First-principles data

crystal & symmetry & theory & result \\
\hline
AlMn$_2$B$_2$ MAB phase & - & PET-OMat-S (machine-learned potential) & energy of formation -0.50 eV/atom \\
Co$_8$MoTaTi$_2$ & P3m1 & EAM (force field) & volume 13.0 Å³/atom \\